formula, symmetry, functional, result
Mo2 Ta1 W1, Immm, r2SCAN, reflectivity for light of wavelength 450 nm 59 %; reflectivity for light of wavelength 550 nm 57 %; reflectivity for light of wavelength 633 nm 59 %; reflectivity for light of wavelength 650 nm 60 %
Cr4 Si5 Ti2, Ibam, r2SCAN, "Ti 3d electron count per atom (filled states) 3.0; titanium 3d band centre (filled states only, Fermi level at zero) -2.30 eV; Cr 3d electron count per atom (filled states) 5.4; chromium 3d band centre (filled states only, Fermi level at zero) -2.32 eV; Si 3p electron count per atom (filled states) 2.9; silicon 3p band centre (filled states only, Fermi level at zero) -4.29 eV"
wadeite-type K2HfSi3O9, -, r2SCAN, K 3p electron count per atom (filled states) 6.0; K 3p-band center vs. VBM (occupied states) -11.42 eV; Hf 5d electron count per atom (filled states) 1.7; Hf 5d-band center vs. VBM (occupied states) -3.07 eV; Si 3p electron count per atom (filled states) 0.9; Si 3p-band center vs. VBM (occupied states) -4.11 eV
C3H14AgClN6OS3, P-1, r2SCAN+rVV10, bulk elastic modulus 17 GPa
Bi2 Ru1 Sc6, P-62m, r2SCAN, unscreened plasma frequency 1.67 eV; √⟨v_F²⟩ 1.88 ×10⁵ m/s; electrical resistivity times electron MFP 36.6 ×10⁻¹⁶ Ω m²; minimum plasma frequency 1.57 eV; ħω_p (max) 1.88 eV; ρ × λ (best axis) 29.0 ×10⁻¹⁶ Ω m²
ZrNiAl-type YPdAl, -, r2SCAN, D_calc 6.19 g cm⁻³
O5 Pd1 S2, Cmcm, r2SCAN+rVV10, ratio of bulk modulus to shear modulus 2.90; speed of longitudinal sound waves 2.81 km/s; transverse elastic wave velocity vt 1.36 km/s; average elastic wave velocity vm 1.53 km/s; Debye temperature 189 K; minimal lattice thermal conductivity (k_min) 0.53 W m⁻¹ K⁻¹
Ag1 S1 Sc1 Se2 Sr1, Cmcm, r2SCAN, "calculated smallest direct band-gap energy Eg,dir 1.56 eV"